MnN2O6 [Pa-3], +2% uniaxial strain along [111], other dimensions held by PBEsol => mean distance to the nearest neighbour 1.362 Å, shortest distance from N to its first shell of neighbours 1.260 Å, longest distance from N to its first shell of neighbours 1.260 Å
K2NiF4 [I4/mmm], +4.5% shear strain between [100] and [001] by PBE => mean distance to the nearest neighbour 2.213 Å, shortest distance from Ni to its first shell of neighbours 2.024 Å, longest distance from Ni to its first shell of neighbours 2.033 Å